compound, space group, theory, result
Sr2Al2SiO7, P21, DFT-r2SCAN, E_hull 0.0 meV per atom; cohesive energy of the solid 6.27 eV per atom; mass per unit volume 3.79 g/cm3
monoclinic PuAcK₂Se₄, P2/m, r2SCAN+rVV10, ⟨q_Bader⟩(K) 0.80 e; ⟨q_Bader⟩(Ac) 1.99 e; ⟨q_Bader⟩(Pu) 1.76 e; ⟨q_Bader⟩(Se) -1.34 e